Within r2SCAN+rVV10 with HSE06 band edges, P63/mmc Cr2AlC(0001) on R-3 NiTiO3(0001) (remark: this method failed a lab check: a barrier's change between two metals on one substrate) is found to have a Φ_Bn of 0.652 eV and a Φ_Bp of 3.51 eV.
Within r2SCAN+rVV10, fluorite CaF2 (111) with a tetragonal Zr2Ni (110) overlayer (remark: this method failed a lab check: work of separation) is found to have an interfacial work of separation of 0.968 J m-2.
Within r2SCAN+rVV10 with HSE06 band edges, a scheelite-type HfGeO4 (001)/cubic Ge (111) heterostructure is found to have a band offset VBM(HfGeO4) − VBM(Ge) of -4.15 eV and a band offset CBM(HfGeO4) − CBM(Ge) of 1.42 eV.
Within r2SCAN+rVV10 with HSE06 band edges, P4132 Nb3Al2C(100) on R-3c AlF3(01-12) (remark: this method failed a lab check: a barrier's change between two metals on one substrate) is found to have a Φ_Bn of 3.71 eV and a Φ_Bp of 7.04 eV.